Simulation summary

Crystal; Space group; Method; in-plane (ab) electron effective mass [m₀]; Electron effective mass me* along the c direction [m₀]
Rb3KAg2H6; P-3m1; r²SCAN; 1.1; 3.1